Calculated properties

According to PET-OMat-S (machine-learned potential), ordered Ta0.2Nb0.8N [R-3m] has an elastic stiffness constant C44 of 148.4 GPa.

At the DFT (PBE) level, SnSi2 [P6/mmm] shows a mean atomic volume of 20.3 A^3/atom.

According to DFT (LDA), PbCaSn2O6 [P4/mmm] (at 8 GPa) has a computed min. direct gap of 2.273 eV.

At the SevenNet-0 (machine-learned potential) level, Si5CGe4 [R3m] (+1% biaxial strain in the (0001) plane) shows a strain energy Es of 1.091 meV/atom and an average in-plane stress (tensile positive) of 0.884 GPa.